Simulation summary

Task: estimate the HSE06 ΔSCF on r2SCAN+rVV10 geometries result for a surface Hf atom (bonded to 5 O, and to O of the adsorbate; 1.5 Å below the adsorbate-free surface's top heavy atom) beside intact adsorbed HCHO on hydroxylated monoclinic HfO2(-111), with 2.3 terminal OH and 2.3 bridging OH per nm² (coverage 0.76 per nm²) (remark: its lab check passed, but had no case like this; its calibration, in a metal, may not carry over; a bond of the surface opens; less sure for a transition metal in a compound).
Answer: Hf 4f7/2 binding energy (referenced to the vacuum level of the adsorbate-free surface, calibrated to one measured line) 21.21 eV